r2SCAN+rVV10 predicts that monoclinic HgC$_{4}$N$_{2}$H$_{4}$Cl$_{2}$ (C2/m) has a ΔE$_{hull}$ of 259 meV atom⁻¹, a cohesive energy per atom of 4.27 eV/atom, a theoretical density of 3.50 g/cm^3 and a formation enthalpy with spin-orbit coupling of -0.182 eV/atom.
DFT-r2SCAN gives tetragonal BaRuRhGe$_{2}$ (I$\bar{4}$m2) a minimum Rh–Ge interatomic distance of 2.43 Å, a minimum Ru–Ge interatomic distance of 2.43 Å and a minimum Ba–Ge interatomic distance of 3.49 Å.
r2SCAN+rVV10 gives monoclinic La$_{6}$SnGe$_{2}$Te$_{3}$ (C2/m) an occupied Sn 5p band center relative to the Fermi level of -0.79 eV, an occupation n_4s per Ge atom of 1.4, an occupied Ge 4s band center relative to the Fermi level of -7.13 eV, an occupation n_4p per Ge atom of 3.1, an occupied Ge 4p band center relative to the Fermi level of -0.84 eV and an occupation n_5s per Te atom of 1.6.
r2SCAN+rVV10 gives monoclinic SrHfBr$_{6}$ (C2/m) an average atomic basin volume of strontium from Bader analysis of 19.8 Å3, an average atomic basin volume of hafnium from Bader analysis of 12.5 Å3 and an average atomic basin volume of bromine from Bader analysis of 39.0 Å3.
DFT-r2SCAN predicts that orthorhombic Y$_{2}$In$_{3}$Sn (Pmm2) has a free-carrier plasma energy without interband screening of 3.99 eV, a smallest principal Drude plasma energy ħω_p of 3.24 eV, a lowest plasmon energy of 13.05 eV, a Q$_{LSP}$ (−ε′/ε″) at 633 nm of 0.36, a solar absorptance of an opaque sample of 35 % and a VLT (10 nm film) of 19 %.
r2SCAN+rVV10 predicts that CaAuBi2 (P4/nmm) has an average atomic basin volume of calcium from Bader analysis of 14.3 Å3, an average atomic basin volume of gold from Bader analysis of 25.1 Å3 and an average atomic basin volume of bismuth from Bader analysis of 33.0 Å3.
r2SCAN+U predicts that monoclinic Na$_{3}$MnF$_{6}$ (P2$_{1}$/c) has a modulus of rigidity (G) of 23.4 GPa, an E of 61.1 GPa, a Poisson's ratio ν of 0.30, a theoretical density of 3.19 g/cm^3, a bulk modulus −V(∂P/∂V) of 51.7 GPa and a universal anisotropy index (5G_V/G$_{R}$ + K$_{V}$/K$_{R}$ − 6) of 0.31.
DFT-HSE06 gives monoclinic Tl$_{5}$Ce$_{2}$F$_{12}$ (C2/m) a calculated energy band gap of 0.19 eV.